First-principles data

Hf(NH2)Cp2Cl2 adsorbed on Hf/N-terminated HfN(100) by rev-vdW-DF2 (remark: an adsorbate's ring lies on the surface, and has nearly left its metal) → length of the Hf–H bond in the adsorbed state 2.13 Å, length of the longest Hf-Cl bond within the adsorbed species 2.63 Å, length of the Hf–N bond in the adsorbed state 2.21 Å